DFT results

Compound, Space group, Case, Theory, Remark, Result
monoclinic zirconium(IV) oxide, P2_1/c, "O_i-Ge_Zr associate, charge 0, on the O site with 4 Zr at 2.15 to 2.27 Å, atom: Ge with 5 O at 1.82 to 1.93 Å, part of the defect", r²SCAN ΔSCF, such values missed their lab check, "Ge 2p core-level shift with respect to Ge_Zr in the 0 charge state 0.02 eV; initial-state component of the Ge 2p XPS chemical shift, referenced to germanium substituting for zirconium in the 0 charge state 0.02 eV; core-hole screening contribution to the Ge 2p binding-energy shift with respect to substitutional Ge_Zr with charge 0 0.00 eV"
neutral C atom interacting with a neutral Br atom in vacuum, -, "lowest state found, head-on (180° c.m. scattering), c.m. energies", scalar-relativistic ωB97M-V, not checked against measurements, minimum approach distance at an energy of 1000 eV 0.3809 Å; minimum approach distance at an energy of 3000 eV 0.2337 Å
gas-phase dissociative ionization e⁻ + SnCp2 → SnCp⁺ + Cp + 2 e⁻, -, -, PBE0-D3(BJ)//ωB97X-D3(BJ), not checked against measurements, thermochemical reaction threshold ΔE(0 K) 7.85 eV
diamond cubic elemental silicon, Fd-3m, "O_i-F_i associate, charge 0, spin 1/2, about Cs symmetry, nucleus: Si with 4 Si at 2.33 to 2.36 Å, 5.45 Å from the atom with the most spin", HSE06, this charge is never the stable one, Voronoi spin population of the atom 0.009 electrons; s contribution to the site's PAW-sphere spin magnetisation 0.002 electrons; local p-channel spin population (PAW-sphere projection) 0.003 electrons
"m-HfO2 (011) slab in vacuum (P21/c, 8 cation layers)", -, with 1 × (3 O → 2 N) substitution on each surface per 37 Å² cell, one-shot HSE06 on r²SCAN+rVV10 orbitals and geometries, not checked against measurements; the k-mesh can miss a band edge, ionisation energy I (mean of top and bottom faces) 5.80 eV; electron affinity E_vac − EC (avg. of both sides) 1.47 eV; calculated band gap (counting any surface states) 4.34 eV
B-ditantalum pentoxide, -, Pd_i, DD-RSH-CAM, a lower state may be missing; a charge may not be stable; this method missed its lab check on levels, free-to-bound emission linewidth at 300 K (electron capture in charge state +3) 0.84 eV
oxygen vacancy (V_O) in low-density amorphous InGaZnO4 (ρ = 4.75 g/cm³), -, "168-atom supercell, sample 1", r²SCAN + transition-state theory, a learned potential made the glass; not checked against measurements, "diffusion activation energy of the defect (charge state +2, 100–400 °C) 1.39 eV; log10 of the Arrhenius prefactor of the diffusivity in cm²/s for charge +2 between 100 and 400 °C -1.5"
N on O's site in amorphous In-Ga-Zn oxide (In:Ga:Zn = 10:1:1), -, "at an O site originally bonded to Zn at 2.03 Å, In at 2.13 Å, In at 2.16 Å, In at 2.37 Å", r²SCAN, "a learned potential made the glass; not checked against measurements, and a related check on crystals missed; a single hole may be bound too weakly; one site in one model; includes a lasting rearrangement of the glass", charge-state transition level (0/+) under the CBM 0.24 eV; charge-state transition level (0/+) referenced to the VBM 0.76 eV
amorphous In-Ga-Zn oxide (In:Ga:Zn = 3:1:2), -, "O atom (bonded to 2 In and 2 Ga at 1.91 to 2.28 Å), defect-free, quenched sample 2", LAK on r²SCAN geometries, such values missed their lab check; a learned potential made the glass, ¹⁷O NMR quadrupolar coupling parameter C_Q -2.55 MHz
GaAs (F-43m) with Se replacing 3.12% of the As atoms (6.9×10²⁰ cm⁻³), -, "neutral dopants in a periodic supercell, undoped r2SCAN lattice parameters, without SOC", r²SCAN, not checked against measurements; the sampled k-points may miss some valleys, Fermi energy measured from the bottom of the conduction band 0.756 eV
amorphous In-Ga-Zn oxide (In:Ga:Zn = 1:2:1), -, metal with a share of the trapped electrons at an O vacancy holding one H (charge -1; with two electrons trapped on metals), HSE06 ΔSCF on r²SCAN geometries, "not checked against measurements; a learned potential made the glass; without the cell's charged background, about 0.2 eV higher per unit of positive charge; some sites may ionize in a larger cell; some sites aren't minima in HSE06; some sites include a lasting rearrangement of the glass; most sites are probably less stable than at charge +1", "average Ga 2p binding energy shift for 8 sites occupied by Ga, with respect to the Ga average in the defect-free film -0.70 eV; minimum Ga 2p core-level binding-energy shift over 8 Ga sites (relative to the Ga mean in the defect-free film) -1.12 eV; shift in Ga 2p core-electron binding energy (ΔCEBE) from the Ga average of the film without defects, maximum of 8 gallium sites -0.35 eV; average In 3d binding energy shift for 11 sites occupied by In, with respect to the In average in the defect-free film -0.57 eV; minimum In 3d core-level binding-energy shift over 11 In sites (relative to the In mean in the defect-free film) -0.93 eV; shift in In 3d core-electron binding energy (ΔCEBE) from the In average of the film without defects, maximum of 11 indium sites -0.30 eV"
a 2-atom Ni cluster on α-cristobalite SiO2(101) with 4.9 F per nm², -, "lowest form found, unreacted with the surface", rev-vdW-DF2, the same calculation in r2SCAN+rVV10 missed its lab check; rests on an intact structure that is metastable against reacting with the surface; the flat form isn't level, E/atom above the bulk metal 3.30 eV
rutile-type TiO2 with 1 Ge substituted for Ti per 8 formula units, -, "epitaxial (110) film, -2% in-plane biaxial strain, C2/m symmetry", DD-PBE0 on r²SCAN+rVV10 geometries, not checked against measurements; for one orientation of the dopants, calculated band gap 3.28 eV
gaseous BiMe2(OEt), -, -, PBE0-D3(BJ), -, Bi-C bond length (central atom to ligand) 2.249 Å; Bi-O bond length (central atom to ligand) 2.078 Å; IAO atomic charge at the Bi centre 1.00 e; Bader charge of the central Bi atom 1.25 e
CaSi, Cmcm, Si vacancy, PBEsol + transition-state theory with r²SCAN vibrations, the same calculation in r2SCAN missed its lab check on diffusion in compounds, "log10 Dd ∥ c (defect diffusivity in cm²/s, T = 300 °C) -7.4"
amorphous Si3N4 with 4.3 NH2 and 4.3 NH per nm², -, "reaction RuO4 → RuO4* (in which the surface's Si-N bond parts) at a full inhibitor layer of 2,2,6,6-tetramethyl-3,5-heptanedione (enol) (bound by Hthd + NH2* → C11H19O2* + NH3; 1.7 per nm²), 1.16 nm² cell, gas at 10 Pa", transition-state theory on HSE06-D3(BJ)//r²SCAN+rVV10, "not checked against measurements; a structure isn't fully relaxed; from a constrained structure, not a true saddle; its edge-sharing tetrahedra may be unusually reactive; its electronic state is in doubt; one patch of a glass that a learned potential made; other bonds change too; the slab has a lower form; with estimated vibrations", "common logarithm of the forward reaction rate coefficient (per second, from the adsorbed state) at 250 °C -12.1"
O-site N in amorphous In-Zn mixed oxide ([In]:[Zn] = 5:1), -, "parent site O, CN = 3: Zn 1.90 Å, In 2.09 Å, In 2.22 Å, Fermi level: CBM, references: ½N2, ½O2", DD-PBE0, "a learned potential made the glass; not checked against measurements, and a related check on crystals missed; a single hole may be bound too weakly; one site in one model", charged-state formation energy (q = 0) 4.50 eV
gas-phase dissociative ionization e⁻ + TiF4(NHMe2) → TiF3(NHMe2)⁺ + F + 2 e⁻, -, -, B2GP-PLYP-D3(BJ)//ωB97X-D3(BJ), not checked against measurements, thermochemical reaction threshold ΔE(0 K) 12.18 eV
Mg4Ir7As6, Im-3m, after r2SCAN structural relaxation, HSE06 + Boltzmann transport with a constant mean free path, the same calculation in r2SCAN missed its lab check, apparent Hall density at T = 295 K based on the magnitude of the average RH 0.973 ×10²² cm⁻³; ratio of Hall mobility to mean free path (in nm) at 295 K 2.21 cm² V⁻¹ s⁻¹
gaseous RuHF, -, name: fluorohydridoruthenium, r²SCAN-D4//ωB97X-D3(BJ), not checked against measurements; a ground state's spin is unsure, vertical IE 9.85 eV; adiabatic ionisation energy 8.82 eV; vertical electron affinity (VEA) 1.71 eV; adiabatic EA 1.78 eV
the gas-phase ion-pair formation e⁻ + W(CO)5(PH3) → W(CO)4(PH3)⁻ + CO⁺ + e⁻, -, -, r²SCAN-D4//ωB97X-D3(BJ), not checked against measurements, thermochemical reaction threshold ΔE(0 K) 13.99 eV
amorphous In2O3, -, "O atom (bonded to 3 In; 2.67 Å from the defect) at interstitial H (charge -1; as H on metal; nearest metals In at 1.8 Å, In at 2.2 Å, In at 2.8 Å, In at 3.4 Å and In at 3.5 Å)", LAK on r²SCAN geometries, such values missed their lab check; a learned potential made the glass; usually not the lowest form at this charge, ¹⁷O NMR quadrupolar coupling parameter C_Q 4.86 MHz
third transition state in the aqueous cleavage of the Si-O bond of SiF3-OGe(OH)3 (a cluster model of SiGe's oxide) by water, -, "3 further explicit waters, in pure water, associative path; at this point: H transfer", ωB97M-V/SMD//B3LYP-D4, -, Wiberg bond order between the central Si and the leaving O 0.49; partial charge on the central Si from IAO population analysis 2.02 e; q_IAO(leaving O) -0.88 e
"ionization of neutral Fe(OH)2(H2O)4 in water yielding the Fe(OH)3(H2O)⁻ anion, H⁺ and 2 H2O", -, -, r²SCAN-D4/SMD//B3LYP-D4 with 12 explicit outer waters, the same calculation in ωB97M-V/SMD missed its lab check; the method's mean absolute error on like measurements is 2.6 log units, ionisation constant pKa at 25 °C 11.0
gas-phase reaction SnMe3(SH) → SnMe3 + SH, -, -, CCSD(T)//PBE0-D3(BJ), not checked against measurements, BDE at 298 K 323.5 kJ mol⁻¹
"AlN (wurtzite), Be content 8.33% and Si content 8.33% of cation sites", -, "no applied stress, one SQS realization with cell contents Al40Be4Si4N48", PBEsol, -, longitudinal acoustic velocity along c (open circuit) 10.74 km s⁻¹
pseudomorphic W on bare MgO(100), -, -, r²SCAN+rVV10, -, biaxial coherency strain relative to the film's own unstrained body-centered cubic (100) plane (positive in tension) -6.2 %
amorphous indium gallium oxide with an atomic In:Ga ratio of 1:2, -, "O atom (bonded to 2 In and 1 Ga; 2.81 Å from the defect) at an O vacancy (charge 0; the missing O was bonded to 1 In and 2 Ga; nearest metals Ga at 1.6 Å, Ga at 1.8 Å, In at 2.2 Å, Ga at 3.2 Å and Ga at 3.5 Å)", HSE06 on r²SCAN geometries, such values missed their lab check; a learned potential made the glass, ¹⁷O NMR quadrupolar coupling parameter C_Q 4.00 MHz
Σ59 (553)[1-10] symmetric tilt grain boundary in CsCl-type RhAl, -, -, PBEsol + Landauer transport, the same calculation in r2SCAN missed its lab check on pure metals' clean boundaries, area-specific resistance 3.76 fΩ m²; electron reflection coefficient R (mean) 61.7 %; Landauer conductance divided by cross-sectional area 0.1643 ×10¹⁵ S/m²
"Y,F-codoped polar orthorhombic ZrO2 (Pca2₁) with Y on 12.5% of cation sites and F on 6.25% of anion sites", -, "no applied stress, one SQS realization with cell contents Zr28Y4O60F4", r²SCAN+rVV10, -, "crystal volume per cation-sublattice site 34.69 Å³; d_polar, anion average, referenced to fluorite sites 0.278 Å"
aqueous-phase peroxyacetic acid oxidation of the Ge-H bond in a Ge(SiH3)F2-H cluster representing SiGe, -, "explicit solvation by 3 extra waters, 1 molar etchant, oxidation in more than one elementary step", PBE0-D3(BJ)/SMD//B3LYP-D4, this method missed its lab check, "Gibbs free energy of the reactant complex relative to the separated reactants at 25 °C 24.6 kJ mol⁻¹; ΔGIM relative to the sum of the isolated reactants (adduct intermediate, T = 25 °C) 36.8 kJ mol⁻¹; free energy of the second transition state (H–O bond forming, Ge–H and O–O bonds breaking, hydrogen transfer) with respect to the isolated reactants at 25 °C 115.2 kJ mol⁻¹; G(product complex) − G(separated reactants) at 25 °C -362.7 kJ mol⁻¹"
aqueous [TeF2(OH)2] complex, -, "four-coordinate seesaw, total spin 0", B3LYP-D4/C-PCM with no outer waters, -, largest harmonic wavenumber 3708 cm-1